DFT results

We ran r²SCAN+rVV10 on NbVMoO8 in Cm (remark: doubtful: it includes the strain energy of another functional's geometry) and found that its mixing energy relative to V<sub>2</sub>MoO<sub>8</sub> and Nb<sub>2</sub>MoO<sub>8</sub> in the Cm structure is 6.798 meV per atom.